Cd1 O3 Ti1 [#155] | PBEsol | mean electronic relative permittivity: 6.497 | long-wavelength refractive index (mean over directions): 2.549
SeO3 [C2/m] | PBE+D3(BJ) | mean electronic relative permittivity: 4.116 | long-wavelength refractive index (mean over directions): 2.029
HfSiO4 [I-4m2] | PBEsol | mean electronic relative permittivity: 3.891 | long-wavelength refractive index (mean over directions): 1.973 | birefringence (extraordinary less ordinary index): 0.040 [experimental value: HfSiO4 (phase not stated): electronic permittivity = 3.8]
ordered AlAs0.5P0.5 [#115] | PBEsol (remark: doubtful) | mean electronic relative permittivity: 8.884 | long-wavelength refractive index (mean over directions): 2.981
Ge1 O8 Si2 Sn1 [#1] | r2SCAN+D3(BJ) | mean electronic relative permittivity: 2.589 | long-wavelength refractive index (mean over directions): 1.609
Ba1 Hf2 O6 Sr1 [#44] | PBEsol | mean electronic relative permittivity: 4.586 | long-wavelength refractive index (mean over directions): 2.142
Ga1 Lu1 O3 [#161] | PBE | mean electronic relative permittivity: 4.496 | long-wavelength refractive index (mean over directions): 2.120 | birefringence (extraordinary less ordinary index): -0.039
K3 Na4 Rb1 Te4 [#215] | PBEsol | mean electronic relative permittivity: 3.978 | long-wavelength refractive index (mean over directions): 1.994 | birefringence (extraordinary less ordinary index): 0.000